MACE-MPA-0 (machine-learned potential) gives the V(O)^{0} defect in CaCu2O4Sr (space group P4/mmm) (pure-element reservoirs, 32-atom supercell) a formation energy E_f of 2.4 eV.
r²SCAN gives fcc La(0 0 1) surface (space group Fm-3m) (10.3 Å thick) a calculated E_g of 0.0 eV. As measured, bulk La (fcc, Fm-3m) has a band gap of 0 eV (a metal, no gap).
r2SCAN+rVV10 predicts that a sheet of Hf3Se5Te (space group R3) (2 layers) (remark: doubtful) has an ionization energy of 5.5 eV.
PBE+D3(BJ) predicts that InSbSeTe2 (space group R3m) has a length of lattice vector a of 4.170 Å, a cell parameter along the c axis of 28.64 Å, a ρ of 6.592 g cm⁻³, an avg. NN distance r_NN of 2.894 Å and an average interlayer spacing of 9.546 Å.
MACE-MPA-0 (machine-learned potential) gives Y2CO (space group R-3m) a ΔH_f of -1.8 eV per atom.
GGA-PBE gives AlN6Sc5(1 0 0) surface (space group C2/m) (13.4 Å thick) an EA of 3.2 eV.
GGA-PBEsol predicts that the V(S)^{0} defect (next to 2 Mo and 1 W) in a sheet of MoS6W2 (27-atom simulation cell) has an ionization energy of 5.7 eV.
GGA-PBE predicts that the (010) surface of TaNbW2Si8 (space group Cmm2) (8.0 Å film) has a work function Φ of 4.4 eV.
GGA-PBE predicts that Ba6BiN2Sb (space group P-6m2) has a B_0 of 26 GPa.
GGA-PBE predicts that Cd substituting for Ga in Al3GaO6 (space group R3) (1 in 4) (remark: doubtful: it includes the strain energy of another functional's geometry) has an energy of substitution of 4.5 eV.
GGA-PBE predicts that CNNbTa(11-20) surface (space group R3m) (4.7 Å thick) has a surface energy of 2.8 J m⁻².
DFT-LDA gives Al6WZr (space group C2/m) (subjected to +1% equibiaxial strain parallel to (001), a {101} plane of the underlying tetragonal lattice) a N(E) within ~0.4 eV of E_F of 0.330 states/eV per atom.
DFT-LDA predicts that β-Ge3N4(0001) surface (7.7 Å thick) (remark: doubtful: it includes the strain energy of another functional's geometry) has a surface energy of 2.3 J m⁻².
r²SCAN predicts that Al2Ni (space group Immm) has a N(E) within ~0.2 eV of E_F of 0.259 states/eV per atom and a ⟨v_F⟩ of 7.762 10⁵ m/s.
r²SCAN gives VO2(B) (space group C2/m) (remark: doubtful: it includes the strain energy of another functional's geometry) a ΔH_f of -2.6 eV per atom. When VO2 (distorted TiO2 type, P21/c) is measured, the formation enthalpy is -718 kJ/mol.
TPSS gives Al2As5Ga2In(0 1 0) surface (space group Imm2) (6.1 Å thick) (remark: doubtful: it includes the strain energy of another functional's geometry) a surface energy of 0.6 J m⁻².
GGA-PBE predicts that GeSiTa(0001) surface (space group P3212) (8.9 Å thick) has a work function Φ of 4.3 eV.
HSE06@PBE gives the (110) surface of InAlAsSb (space group P2221) (13.1 Å film) an EA of 3.9 eV.
MACE-MPA-0 (machine-learned potential) gives B2CLuNi2(1 0 0) surface (space group I4/mmm) (3.5 Å thick) a surface energy of 2.0 J m⁻².
GGA-PBE predicts that BrCl3H4Sr4 (space group I4mm) has an average volume per atom of 21 Å³ per atom.
GGA-PBEsol predicts that the V(Au)^{0} defect in Au (space group I4/mmm) (27-atom supercell at +1.6% equibiaxial strain parallel to (001), pure elements as reservoirs) has a formation energy E_f of 0.5 eV. Measurements on Au (fcc, Fm-3m) find a vacancy formation energy of 0.93 eV.
GGA-PBEsol predicts that Ga substituting for Al in B2 NiAl (space group Pm-3m) (12.5% Ga) has a N(E) within ~0.4 eV of E_F of 0.452 states/eV per atom.
GGA-PBEsol predicts that PVZr(1 0 0) surface (space group Pnma) (6.6 Å thick) has a surface energy of 2.6 J m⁻².
r2SCAN+D3(BJ) gives the As(O) defect (next to 2 Al, 1 Cu and 1 In) in AlCu2InO4 (space group P2/m) (12.5% As doping) a calculated widest band gap in the vicinity of the Fermi level of 0.570 eV and a calculated highest occupied to lowest unoccupied eigenvalue gap of 0.000 eV.